DFT results

| formula | space group | system | method | result |
|---|---|---|---|---|
| TaTiN2 | I41/amd, no. 141 | Li atom occupying a Ti lattice site (Li_Ti), ordered alloy | DFT-r2SCAN | Bader charge on Li 0.89 e; Li magnetic moment 0.0 Bohr magnetons; V_rel -1.4 Å3; minimum Li-N distance 2.07 Å |
| indium gallium zinc oxide (InGaZnO4) | P2/m, no. 10 | Li–Sn defect pair (Li_Zn–Sn_Ga), Ga and Zn ordered in rows, charge 0, atom: Li with 5 O at 1.92 to 2.47 Å, part of the defect | DFT-r2SCAN | ground-state partial charge on lithium from Bader analysis 0.86 e |
| one Li atom on free-standing pristine monolayer h-BN, at 2% biaxial tension | - | where it lands | r2SCAN+rVV10 | Bader charge of Li 0.18 e; Hirshfeld magnetic moment of Li 0.75 Bohr magnetons; spin moment of the whole cell (N↑ − N↓) 1 Bohr magnetons; shortest Li-N distance 2.44 Å |
| Li adatom on freestanding pristine 1H-WSe2 monolayer, biaxially stretched by 4% | - | in its adsorbed configuration | r2SCAN+rVV10 | Bader charge of Li 0.90 e; shortest Li-Se distance 2.50 Å; shortest Li-W distance 3.06 Å |
| 1H-MoS2 monolayer, free-standing, with two side-by-side S vacancies in the upper S plane and one Li atom | - | deposited from above, final relaxed position | r2SCAN+rVV10 | Bader charge of Li 0.91 e; Hirshfeld magnetic moment of Li 0.01 Bohr magnetons; spin moment of the whole cell (N↑ − N↓) 1 Bohr magnetons; shortest Li-S distance 2.55 Å; shortest Li-Mo distance 2.93 Å |